crystal; space group; theory; energy of mixing from Ag2HgO4 and Au2HgO4 in the I41/a structure [meV/atom]
Ag3AuHg2O8; P-1; r2SCAN; -3.715